Simulation summary

1,3-cyclohexadiene on Ru(10-11), 1.59 nm² cell, chd: 1,3-cyclohexadiene
functional: optB88-vdW//rev-vdW-DF2
remark: not checked against measurements; lies above a mixture of thinner and denser layers in rev-vdW-DF2
average adsorption energy per adsorbate at a coverage of 3.2 nm⁻² (negative if bound): -1.88 eV

NO overlayer on Mo(321), 1.11 nm² surface supercell
functional: RPBE//rev-vdW-DF2
average adsorption energy per adsorbate at a coverage of 5.4 nm⁻² (negative if bound): -2.89 eV
average adsorption energy per adsorbate at a coverage of 9.0 nm⁻² (negative if bound): -2.64 eV
average adsorption energy per adsorbate at a coverage of 10.8 nm⁻² (negative if bound): -2.59 eV
average adsorption energy per adsorbate at a coverage of 16.2 nm⁻² (negative if bound): -1.82 eV

an adlayer of chd on Rh(111), 1.57 nm² cell, chd: 1,3-cyclohexadiene
functional: rev-vdW-DF2
remark: not checked against measurements; a forced packing, past saturation
average adsorption energy per adsorbate at a coverage of 3.2 nm⁻² (negative if bound): -1.62 eV

NO adlayer on the Mo/Si-terminated (110) surface of tetragonal MoSi2, 1.25 nm² surface supercell
functional: r²SCAN+rVV10//rev-vdW-DF2
remark: not checked against measurements
average adsorption energy per adsorbate at a coverage of 2.4 nm⁻² (negative if bound): -2.94 eV
average adsorption energy per adsorbate at a coverage of 5.6 nm⁻² (negative if bound): -2.62 eV
average adsorption energy per adsorbate at a coverage of 8.0 nm⁻² (negative if bound): -2.43 eV
average adsorption energy per adsorbate at a coverage of 8.8 nm⁻² (negative if bound): -2.28 eV
average adsorption energy per adsorbate at a coverage of 9.6 nm⁻² (negative if bound): -2.13 eV